Compound; Symmetry; Theory; Volume [A^3/atom]
orthorhombic HgMg2O3; Pmmm, no. 47; PBEsol; 11.4